Simulation summary

WRu2In [Fm-3m]
functional: r²SCAN+SOC
formation energy per atom: 0.10 eV atom⁻¹